Simulation summary

## SrGe(AsO<sub>4</sub>)<sub>2</sub> (space group C2/m)
r2SCAN results
electron mass (along b): 0.36 m_e
electron mass (at 10° from the normal to the bc plane): 0.52 m_e
electron mass (at 10° from c): 0.57 m_e

## DyErGeCl<sub>2</sub> (space group P3m1)
r²SCAN+rVV10 results
electron mass (in the ab plane): 0.21 m_e
electron mass (along c): 0.97 m_e

## C<sub>24</sub>H<sub>14</sub>O<sub>4</sub> (space group P-1)
r²SCAN+rVV10 results
electron mass (at 6° from [110]): 1.9 m_e
electron mass (at 2° from [1−10]): 8.5 m_e
electron mass (at 2° from the normal to the ab plane): 12 m_e

## Sr<sub>3</sub>YbRhO<sub>6</sub> (space group R-3c)
r2SCAN results
electron mass (along c): 18 m_e

## CaY<sub>2</sub>PdO<sub>6</sub> (space group P2<sub>1</sub>/c)
r2SCAN results
electron mass (along b): 1.7 m_e
electron mass (at 2° from a): 3.4 m_e
electron mass (at 2° from the normal to the ab plane): 18 m_e

## Ba<sub>2</sub>ThMg<sub>2</sub>Bi<sub>4</sub> (space group C2/m)
r²SCAN+rVV10 results
electron mass (along b): 0.16 m_e
electron mass (at 6° from c): 0.25 m_e
electron mass (at 6° from the normal to the bc plane): 1.9 m_e

## Tl<sub>3</sub>Bi<sub>2</sub>ScS<sub>6</sub> (space group C2/m)
r²SCAN+rVV10 results
electron mass (at 9° from [101]): 0.27 m_e
electron mass (along b): 0.29 m_e
electron mass (at 16° from [10−1]): 0.34 m_e

## C<sub>11</sub>H<sub>12</sub>N<sub>4</sub>O<sub>3</sub>S (space group P-1)
r²SCAN+rVV10 results
electron mass (at 19° from [01−1]): 2.6 m_e
electron mass (at 16° from [111]): 8.8 m_e
electron mass (at 17° from a): 39 m_e

## Mg<sub>2</sub>SnS<sub>4</sub> (space group P4<sub>1</sub>22)
r2SCAN results
electron mass (in the ab plane): 0.60 m_e
electron mass (along c): 0.90 m_e

## AgTa<sub>2</sub>F<sub>11</sub> (space group Ibam)
r2SCAN results
electron mass (along a): 2.9 m_e
electron mass (along b): 5.6 m_e
electron mass (along c): 21 m_e

## Na<sub>2</sub>AuTeI<sub>6</sub> (space group P1)
r²SCAN+rVV10 results
electron mass (at 20° from [1−11]): 1.2 m_e
electron mass (at 21° from a): 3.5 m_e
electron mass (at 10° from [1−1−1]): 11 m_e

## NaSrAmWO<sub>6</sub> (space group Cm)
r2SCAN results
electron mass (at 3° from a): 4.1 m_e
electron mass (along b): 14 m_e

## Fr<sub>3</sub>KH<sub>4</sub> (space group Cmmm)
r²SCAN+rVV10 results
electron mass (along a): 0.43 m_e
electron mass (along c): 0.45 m_e
electron mass (along b): 0.46 m_e

## MnCl<sub>2</sub>·2H<sub>2</sub>O (space group C2/m)
r²SCAN+U+rVV10 results
electron mass (at 19° from the normal to the ab plane): 0.39 m_e
electron mass (along b): 0.44 m_e
electron mass (at 19° from a): 0.49 m_e

## C13H14N2O3S (space group P-1)
r²SCAN+rVV10 results
electron mass (at 16° from the normal to the ac plane): 2.6 m_e
electron mass (at 16° from a): 3.8 m_e

## MgMn<sub>2</sub>SnO<sub>6</sub> (space group R3)
r²SCAN+U results
electron mass (in the ab plane): 1.8 m_e
electron mass (along c): 1.1 m_e